We ran rev-vdW-DF2 on the band of the skeletal bend at N bonded to two C and Hf (mixed with the Hf-N stretch of N bonded to two C and Hf; one mode per cell) at the reacting site after the step Hf-O-H* + Hf(NMe2)4 → Hf-O-Hf(NMe2)3* + HNMe2 (earlier: HfCl4 binds at O-H and loses Cl as HCl, then H2O replaces the grafted group's Cl with OH, releasing HCl (three times)) on α-cristobalite SiO2(101) with 4.9 single silanols per nm² (1.6 nm² cell) (remark: not checked against measurements; the product may have lower forms) and found that its out-of-plane IR intensity per cell is 0.5 km/mol.